First-principles data

We ran DFT (PBE) on Mg2SSe (space group R-3m) (remark: doubtful: it includes the strain energy of another functional's geometry) and found that its heat of formation is -1.3 eV/atom.
When alpha-NaHg(001) (10.7 Å film) is calculated with DFT (PBE), the work function φ is 2.8 eV.